First-principles data

SnCuY₃S₇ [#173], Sn and Y on each other's sites, charge: 0
functional: DFT (r2SCAN)
close anti-site pair energy: 2.46 eV

h-BN [#194], Hᵢ-N_B associate
functional: hybrid DFT (HSE06)
total magnetic moment in charge state +1: 0 μ_B
total magnetic moment in charge state 0: 1 μ_B
total magnetic moment in charge state -2: 1 μ_B

Hg₀.₈₆₇Ru₀.₁₃₃S [#216], random alloy
functional: r2SCAN+rVV10
mean Hg–S NN distance: 2.57 Å
mean Ru–S NN distance: 2.24 Å

(100) MoTiSr₂O₆ surface [#12], terminated by 2 O over Sr₂TiMoO₂
functional: r2SCAN+U
surface energy γ: 1.22 J/m^2

BaMg3(CO3)4 [R32], F on O's site, site 9e at 0.87 0 0.5
functional: r2SCAN with HSE06 band edges
ZPL (h⁺ capture at q = 0): 3.49 eV
reorganization energy for hole capture by the q = 0 defect: 2.66 eV
avg. phonon energy (h⁺ capture at q = 0): 73 meV
ΔE_b (classical, nonradiative hole capture, q = 0): 0.07 eV

orthorhombic Nb₂Bi₂SrO₉, point defect Cr_Nb
functional: r2SCAN with HSE06 band edges
luminescence band width at 300 K for capture of a hole by the defect with charge -1: 0.61 eV

monoclinic Sc₂O₃, point defect Mg_Sc, Wyck. 4i, x/a = 0.47, y/b = 0, z/c = 0.18
functional: r2SCAN with HSE06 band edges
ZPL energy for electron capture by the 0 charge state: 4.42 eV
lattice relaxation energy for electron capture by the 0 charge state: 1.28 eV
average vibrational quantum for electron capture by a centre of charge 0: 61 meV
lower bound on the HR factor for electron capture at charge 0: 21.0
configuration-coordinate crossing-point barrier for electron capture by the 0 charge state: 1.91 eV
PL band maximum ħω_max for radiative capture of a CBM electron in charge state 0: 3.13 eV

SrK₂P₄O₁₂ [#82], point defect K_Sr, optimal growth conditions for forming the defect
functional: r2SCAN with HSE06 band edges
remark: further charges may be stable
defect formation enthalpy with the Fermi energy at midgap: -0.73 eV

(001) Zr₁₃S₂₄ surface [#2], terminated by S (out of 4 S) over half a plane of Zr, 3 S (out of 4 S), 2 Zr, 4 S, 2 Zr, 4 S and 3 Zr
functional: DFT (r2SCAN)
isotropic surface stress f (tensile positive): 0.1 N/m

HgAg₂GeS₄ [#121], neutral point defect V_S, S-rich
functional: DFT (r2SCAN)
energy of formation: 1.64 eV

Li₂PtO₆H₆ [#147]
functional: hybrid DFT (HSE06)
theoretical single-layer band gap: 4.98 eV

(01-15) CoAgS₂ surface [#166], terminated by half a plane of Ag over S
functional: DFT (r2SCAN)
occupied surface-state level above the bulk VBM: 0.16 eV
isotropic surface stress f (tensile positive): 0.8 N/m

RhSF [P3m1], interstitial H, in the growth that favours it most
functional: r2SCAN+rVV10 with HSE06 band edges
defect formation energy ΔH_D,q (q = +1, E_F = E_V): 0.18 eV
defect formation energy ΔH_D,q (q = -1, E_F = E_V): 3.73 eV

Ir₃Fe [#221], neutral point defect V_Ir, Ir-rich
functional: DFT (r2SCAN)
unrelaxed defect formation energy: 1.89 eV
change in total magnetic moment: 0.4 μ_B

ordered Mg₀.₂₅Cd₀.₇₅Te [#121], point defect Te_Cd, Wyck. 4d, x/a = 0, y/b = 0.5, z/c = 0.25
functional: r2SCAN+rVV10 with HSE06 band edges
PL FWHM (300 K, electron capture, initial charge +1): 0.38 eV

rutile (TiO₂), V_O-V_O associate
functional: hybrid DFT (HSE06)
remark: sensitive to the host's soft mode; v_O–v_O(+4) may not be converged
complex binding energy (isolated defects minus complex) for V_O²⁺ + V_O²⁺ ⇌ (V_O-V_O)⁴⁺: 0.20 eV